Relaxed structures from a DFT study of Pt on Si's site next to Zn on Si's site in Si (Fd-3m)

They can include metastable forms and reference structures, such as a clean host or a free molecule. Learned potentials proposed many of the starting structures, and made any amorphous part.

A periodic cell (PtSi254Zn), relaxed in r2SCAN:
256
Lattice="-10.8885 10.8885 10.8885 10.8885 -10.8885 10.8885 10.8885 10.8885 -10.8885" pbc="T T T"
Si 9.528 9.527 -9.528
Si 10.887 8.165 -8.166
Si 8.166 10.886 -8.164
Si 9.525 6.805 -6.805
Si 12.249 9.526 -6.803
Si 6.801 14.967 -6.8
Si 10.885 5.444 -5.443
Si 8.162 8.168 -5.445
Si 13.609 8.163 -5.441
Si 5.468 10.913 -5.436
Si 9.521 4.086 -4.081
Si 14.97 4.082 -4.081
Si 6.785 6.815 -4.093
Si 12.247 6.801 -4.079
Si 9.525 9.527 -4.083
Si 4.093 9.615 -4.073
Si 6.825 12.269 -4.082
Si 4.085 14.973 -4.08
Si 5.435 2.735 -2.73
Si 10.885 2.723 -2.721
Si 16.329 2.72 -2.72
Si 13.609 5.438 -2.716
Si 8.153 5.453 -2.73
Si 5.429 8.192 -2.737
Si 10.885 8.165 -2.721
Si 2.729 10.913 -2.697
Si 8.167 10.891 -2.72
Si 5.446 13.613 -2.719
Si 2.723 16.334 -2.722
Si 4.084 1.367 -1.364
Si 9.526 1.362 -1.358
Si 14.968 1.358 -1.359
Si 20.414 1.359 -1.359
Si 1.36 4.083 -1.361
Si 6.8 4.088 -1.365
Si 12.246 4.074 -1.352
Si 17.69 4.081 -1.359
Si 4.073 6.815 -1.38
Si 9.521 6.804 -1.364
Si 14.97 6.804 -1.359
Si 6.805 9.528 -1.361
Si 12.248 9.526 -1.362
Si 1.365 14.967 -1.365
Si 4.083 12.269 -1.341
Si 0 -0.001 0.001
Si 5.445 0.003 -0.001
Si 10.89 -0.002 0.002
Si 16.325 0.002 0.007
Si 2.721 2.722 0
Si 8.163 2.725 -0.003
Si 13.612 2.71 0.012
Si 19.052 2.721 0.002
Si -0.003 5.443 0.001
Si 10.885 5.443 -0.001
Si 16.329 5.442 0.002
Si 5.435 5.453 -0.013
Si 2.72 8.168 -0.003
Si 8.166 8.167 0
Si 0.002 10.886 0
Si 5.445 10.891 0.001
Si 2.723 13.624 0.014
Si 4.083 -1.359 1.36
Si 9.547 -1.359 1.382
Si 14.966 -1.376 1.374
Si 12.247 1.341 1.382
Si 1.361 1.361 1.362
Si 6.807 1.362 1.361
Si 17.692 1.358 1.365
Si -1.363 4.081 1.363
Si 4.084 4.086 1.356
Si 9.526 4.081 1.361
Si 14.968 4.081 1.365
Si 1.361 6.805 1.359
Si 6.802 6.804 1.356
Si 12.247 6.805 1.36
Si -1.363 9.527 1.363
Si 4.083 9.527 1.359
Si 9.527 9.527 1.362
Si 1.361 12.25 1.363
Si 6.807 12.251 1.363
Si -1.359 14.97 1.36
Si 4.084 14.982 1.371
Si 1.361 17.693 1.36
Si 5.443 -2.72 2.723
Si 2.722 -0.001 2.723
Si 8.168 -0.002 2.724
Si 0 2.721 2.723
Si 5.445 2.723 2.719
Si 10.89 2.72 2.724
Si 16.325 2.715 2.721
Si 2.723 5.444 2.72
Si 8.165 5.443 2.719
Si 13.608 5.445 2.723
Si -0.001 8.165 2.721
Si 5.444 8.165 2.72
Si 10.889 8.166 2.723
Si -2.722 10.888 2.723
Si 2.723 10.889 2.721
Si 8.167 10.888 2.723
Si 0 13.61 2.723
Si 5.447 13.615 2.723
Si -2.721 16.331 2.72
Si 2.72 16.338 2.728
Si 10.929 -2.69 2.764
Si 13.578 -0.041 2.764
Si 4.083 -4.081 4.086
Si 9.54 -4.079 4.098
Si 6.806 -1.362 4.084
Si 17.69 -1.361 4.083
Si 9.547 1.341 4.081
Si 14.966 1.348 4.098
Si -1.36 1.362 4.084
Si 4.083 1.362 4.082
Si 1.362 4.084 4.082
Si 6.814 4.074 4.081
Si 12.25 4.082 4.084
Si -1.363 6.804 4.084
Si 4.087 6.801 4.081
Si 9.526 6.805 4.082
Si 14.969 6.805 4.086
Si -4.084 9.529 4.085
Si 1.362 9.526 4.083
Si 6.804 9.526 4.082
Si -1.361 12.249 4.084
Si 9.526 12.248 4.084
Si 4.084 12.251 4.084
Si -4.084 14.972 4.082
Si 1.359 14.972 4.085
Pt 12.336 -1.448 4.171
Si 5.443 -5.445 5.446
Si 8.164 -2.724 5.446
Si -0.002 0 5.446
Si 5.443 -0.001 5.443
Si 10.929 -0.041 5.412
Si -2.709 2.735 5.446
Si 2.722 2.722 5.443
Si 8.178 2.71 5.446
Si 13.612 2.724 5.446
Si -5.444 5.445 5.446
Si 0.005 5.449 5.443
Si 5.45 5.438 5.443
Si 10.889 5.445 5.443
Si -2.723 8.167 5.445
Si 2.725 8.163 5.443
Si 8.166 8.166 5.443
Si -5.444 10.891 5.446
Si 0.001 10.887 5.444
Si 5.439 10.883 5.443
Si -2.723 13.611 5.444
Si 2.721 13.611 5.445
Si 8.153 13.597 5.446
Zn 13.764 -2.876 5.598
Si 14.961 -6.786 6.796
Si 6.803 -4.086 6.808
Si 12.161 -4.093 6.816
Si 4.083 -1.364 6.803
Si 9.54 -1.376 6.801
Si 12.264 1.348 6.801
Si 1.361 1.363 6.806
Si 6.807 1.358 6.803
Si -1.352 4.094 6.807
Si 4.084 4.082 6.804
Si 9.53 4.081 6.803
Si -4.082 6.807 6.807
Si 1.364 6.807 6.806
Si 6.806 6.804 6.804
Si 12.252 6.805 6.803
Si -6.801 9.53 6.81
Si -1.362 9.529 6.806
Si 4.08 9.524 6.806
Si 9.525 9.527 6.806
Si 6.794 12.24 6.807
Si -4.087 12.255 6.807
Si 1.359 12.25 6.806
Si 10.885 -8.168 8.168
Si 8.164 -5.447 8.169
Si 13.585 -5.429 8.152
Si 5.443 -2.724 8.167
Si 10.864 -2.73 8.191
Si 2.72 -0.006 8.161
Si 8.173 0.002 8.159
Si 0 2.727 8.17
Si 5.446 2.72 8.164
Si 10.886 2.715 8.159
Si -2.72 5.447 8.168
Si 2.723 5.444 8.166
Si 8.168 5.442 8.164
Si -5.439 8.167 8.172
Si 0.001 8.168 8.166
Si 5.444 8.165 8.166
Si 10.894 8.168 8.161
Si -8.166 10.891 8.167
Si -2.724 10.892 8.167
Si 2.72 10.887 8.166
Si 8.161 10.888 8.17
Si 9.507 -4.084 9.548
Si 6.809 -1.366 9.524
Si 12.249 -1.361 9.524
Si -1.359 1.362 9.53
Si 4.084 1.351 9.517
Si 9.53 1.358 9.526
Si -4.082 4.087 9.53
Si 1.365 4.087 9.532
Si 6.807 4.081 9.524
Si -6.804 6.807 9.529
Si -1.358 6.808 9.53
Si 4.085 6.803 9.526
Si 9.537 6.804 9.517
Si -9.526 9.529 9.527
Si -4.075 9.53 9.536
Si 1.361 9.527 9.529
Si 6.801 9.523 9.532
Si 2.721 -2.722 10.889
Si 8.153 -2.724 10.903
Si 0 -0.001 10.89
Si 5.447 -0.001 10.884
Si -2.721 2.724 10.89
Si 2.723 2.708 10.876
Si 8.167 2.721 10.887
Si -5.443 5.447 10.891
Si 5.446 5.442 10.887
Si 10.889 5.441 10.884
Si -0.002 5.452 10.896
Si -8.167 8.167 10.889
Si -2.711 8.165 10.901
Si 2.724 8.164 10.887
Si 8.18 8.165 10.876
Si 4.084 -1.362 12.248
Si 1.361 1.36 12.249
Si 6.807 1.359 12.249
Si 4.083 4.063 12.23
Si 6.825 6.805 12.23
Si 6.794 -4.085 12.259
Si -1.358 4.085 12.253
Si -4.081 6.808 12.253
Si 1.375 6.81 12.263
Si 8.161 -5.448 13.612
Si 5.439 -2.721 13.617
Si 2.723 0.001 13.61
Si 0.002 2.722 13.613
Si 5.445 2.721 13.608
Si 2.729 5.42 13.586
Si -2.716 5.452 13.609
Si 5.468 8.159 13.586
Si 4.093 6.795 14.884
Si 1.362 -1.361 14.974
Si 4.083 1.363 14.972
Si -4.079 4.087 14.976
Si 1.36 4.086 14.971
Si 2.725 -2.721 16.336
Si -0.001 0.001 16.335
Si 2.72 2.726 16.332
Si -0.025 5.42 16.34
Si 5.429 5.459 16.308
Si 1.361 1.363 17.694
Si -1.381 4.063 17.695
